Within r2SCAN, ScInS₂ (R3̄m, No. 166) is found to have a directional harmonic mean hole mass ⟨1/mh*⟩⁻¹ of 0.292 m0.
Within vdW-DF-cx, TlCu₂InCl₆ (R3̄, No. 148) (remark: doubtful) is found to have a directional harmonic mean hole mass ⟨1/mh*⟩⁻¹ of 5.398 m0.
Within vdW-DF3-opt2, magnesium niobate (MgNb₂O₆) (Amm2, No. 38) (remark: doubtful) is found to have a directional harmonic mean hole mass ⟨1/mh*⟩⁻¹ of 2.651 m0.
Within WC, Sr4SeTe3 (Cmmm) is found to have a directional harmonic mean hole mass ⟨1/mh*⟩⁻¹ of 0.372 m0.
Within r2SCAN, Rb₂CdSnCl₆ (R3̄, No. 148) is found to have a directional harmonic mean hole mass ⟨1/mh*⟩⁻¹ of 0.758 m0.
FrGaO₂ (I4̄2d, No. 122) was studied in TASK, where its directional harmonic mean hole mass ⟨1/mh*⟩⁻¹ equals 2.191 m0.
LiYPdGe (F4̄3m, No. 216) was studied in MVS, where its directional harmonic mean hole mass ⟨1/mh*⟩⁻¹ equals 0.171 m0.
Within PBEsol+D3, ZnCd3STe3 (Cm) is found to have a directional harmonic mean hole mass ⟨1/mh*⟩⁻¹ of 0.193 m0 and an E_mix (ref. Zn₄STe₃ and Cd₄STe₃, both I4̄2m) of 0.584 meV atom⁻¹.
Within BEEF-vdW, HgZn₃S₃Se (R3m, No. 160) is found to have a directional harmonic mean hole mass ⟨1/mh*⟩⁻¹ of 0.310 m0, a Voigt–Reuss–Hill shear modulus of 23.74 GPa, a Hill Young's modulus EH of 62.47 GPa, a second-order elastic constant C11 of 90.82 GPa and a second-order elastic constant C12 of 38.50 GPa.
Within PBEsol, MgCd3Te3Se (Pm) is found to have a directional harmonic mean hole mass ⟨1/mh*⟩⁻¹ of 0.257 m0, a Voigt–Reuss–Hill shear modulus of 13.07 GPa, a Hill Young's modulus EH of 35.50 GPa, a highest phonon frequency at q = 0 for the cell used in the calculation of 260.1 1/cm, a Hill-averaged Poisson ratio of 0.359 and a longitudinal wave speed cL in a polycrystal of 3.351 km s⁻¹.
ScIn2N3 (Immm) was studied in LDA, where its directional harmonic mean hole mass ⟨1/mh*⟩⁻¹ equals 0.422 m0.
Within SCAN+rVV10, Fr2Rb2CuAg3Te4 (Cm) is found to have a directional harmonic mean hole mass ⟨1/mh*⟩⁻¹ of 0.137 m0.
Within WC, Ba₂SrMgZn₂Se₆ (C2/m, No. 12) is found to have a directional harmonic mean hole mass ⟨1/mh*⟩⁻¹ of 0.525 m0.
Within r2SCAN, GaAl4N2P3 (I-4m2) (remark: doubtful: the gap is so narrow that the bands may be inverted) is found to have a directional harmonic mean hole mass ⟨1/mh*⟩⁻¹ of 0.316 m0.
Within r2SCAN, LuGdO₄ (Cm, No. 8) is found to have a directional harmonic mean hole mass ⟨1/mh*⟩⁻¹ of 2.208 m0 and a maximum site-projected spin moment of 6.750 μ_B.
Ca₂ZnO₃ (Cc, No. 9) was studied in PBEsol (remark: doubtful), where its directional harmonic mean hole mass ⟨1/mh*⟩⁻¹ equals 3.485 m0.
ordered Mg₀.₈Zn₀.₂Se (R3m, No. 160) was studied in mBEEF, where its directional harmonic mean hole mass ⟨1/mh*⟩⁻¹ equals 0.569 m0.
K₃Lu₃Se₄S₂ (C2/m, No. 12) was studied in r2SCAN+D3(BJ), where its directional harmonic mean hole mass ⟨1/mh*⟩⁻¹ equals 0.459 m0 and its E_mix (ref. KLuSe₂ and KLuS₂, both P3̄m1) equals 4.325 meV atom⁻¹.
Within AM05, Cd₄ZnSeTe₄ (R3m, No. 160) is found to have a directional harmonic mean hole mass ⟨1/mh*⟩⁻¹ of 0.161 m0.
CaMnBr₆ (C2, No. 5) was studied in rVV10 (remark: doubtful), where its directional harmonic mean hole mass ⟨1/mh*⟩⁻¹ equals 0.910 m0.
Al₂B₃N₄P (Imm2, No. 44) was studied in r2SCAN (remark: doubtful), where its directional harmonic mean hole mass ⟨1/mh*⟩⁻¹ equals 0.413 m0.
Within PBEsol, Ba₂SH₂ (I4/mmm, No. 139) is found to have a directional harmonic mean hole mass ⟨1/mh*⟩⁻¹ of 1.443 m0, a Voigt–Reuss–Hill shear modulus of 18.20 GPa, a Hill Young's modulus EH of 47.57 GPa, a second-order elastic constant C11 of 84.97 GPa and a second-order elastic constant C12 of 15.07 GPa.
Cu₂MgSiSe₂Te₂ (C2, No. 5) was studied in mBEEF, where its directional harmonic mean hole mass ⟨1/mh*⟩⁻¹ equals 0.386 m0.
RbMgBi (P4/nmm) was studied in r2SCAN (remark: doubtful), where its directional harmonic mean hole mass ⟨1/mh*⟩⁻¹ equals 0.448 m0.